Computed values

Crystal & Space group & Theory & Remark & net magnetization [μB per atom] \\
\hline
In$_3$AgCu$_2$ & P$\bar{4}$m2, #115 & r²SCAN & - & 0.0 \\
PtSb$_2$S$_4$ & P4/ncc, #130 & HSE06+D3 & - & 0.0 \\
InBe$_2$Si$_2$N$_5$ & Pna2$_1$, #33 & r²SCAN & - & 0.0 \\
Na2TcPb & R3m & r²SCAN & - & 0.0 \\
ScCu$_3$O$_3$ & Pnna, #52 & r2SCAN+rVV10 & - & 0.0 \\
I2O5 & P21/c & r2SCANh & - & 0.0 \\
V$_2$OsO$_6$ & P$\bar{4}$2$_1$m, #113 & r²SCAN & - & 0.2 \\
VCu$_3$S$_3$ & Cmm2, #35 & r2SCAN+rVV10 & - & 0.0 \\
AlVO4 & P3121 & r2SCAN+rVV10 & - & 0.0 \\
VYLiO$_4$ & P$\bar{4}$2$_1$m, #113 & r2SCAN+U & - & 0.0 \\
rock-salt ScSb & Fm$\bar{3}$m, #225 & r²SCAN & - & 0.0 \\
La$_2$Ca$_3$N$_4$ & C2/c, #15 & r²SCAN & - & 0.0 \\
HfMg$_4$N$_4$ & Pbam, #55 & r²SCAN & - & 0.0 \\
GaYSrTe$_4$ & P4$_1$22, #91 & r²SCAN & - & 0.0 \\
CdScCeH$_7$ & P1, #1 & r2SCAN+rVV10 & the magnetic order is undecided & 0.1 \\
Sb$_4$As$_2$Te$_3$ & R$\bar{3}$m, #166 & r2SCAN+D4 & - & 0.0 \\